| crystal | case | method | remark | O 1s final-state shift vs. the substrate line [eV] |
|---|---|---|---|---|
| hydroxylated wurtzite ZnO(0001), with 5.6 bridging OH per nm² | surface O atom (bonded to H and Zn, and to Sn of the adsorbate; donating an H bond to O; 0.6 Å above the adsorbate-free surface's top heavy atom) beside the adsorbed product of the step O-H* + Sn(iPr)(NMe2)3 → O-Sn(iPr)(NMe2)2* + HNMe2, coverage 0.92 per nm² | r2SCAN ΔSCF on r2SCAN+rVV10 geometries | its lab check passed, but had no case like this; the slab has an unscreened polarization field; the product may have lower forms | 0.87 |